[r2SCAN+rVV10] Sr10As4O3 in I4/mmm: density of states at the Fermi level = 0.36 per eV per atom
[r²SCAN] Ca2Pt3AgZn4 intermetallic in P-4m2: density of states at the Fermi level = 0.34 per eV per atom
[r²SCAN] ScMg5Ag6 intermetallic in Immm: density of states at the Fermi level = 0.40 per eV per atom
[r2SCAN+rVV10] barium platinum gold arsenide Ba2PtAuAs2 in P-6m2: density of states at the Fermi level = 0.26 per eV per atom